Formula, Space group, System, Functional, Relative energy vs. the Pmm2 ordering with 46% heteroatomic pairs [meV per atom]
Pb3SnSeTe2S, Pmm2, Pmm2 order with 62% unlike pairs, HSE06 hybrid DFT, 16.51